Calculated properties

With DFT-LDA, we obtain for Cd2BeZnS2Se2 (Pm) (remark: doubtful: it includes the strain energy of another functional's geometry) an energy of mixing from CdZnSSe and CdBeSSe in the Pmn21 structure of 5.493 meV/atom.